Computed values

Task: estimate the optB86b-vdW result for tetragonal NNbZr (P4/nmm, tetragonal) (remark: doubtful: it includes the strain energy of another functional's geometry).
Answer: ΔEf -1.28 eV/atom

Q: What does HSE06 give for Cr3Pd (Pm-3n)?
A: The ΔEf is 1.19 eV/atom.